First-principles data

Crystal, Space group, Case, Functional, Ni–Se nearest-neighbour bond length for charge +2 [Å], Ni–Se nearest-neighbour bond length for charge +1 [Å]
MgSe2Zn, P-4m2, "interstitial Ni, atomically ordered alloy", DD-RSH-CAM, 2.43, 2.47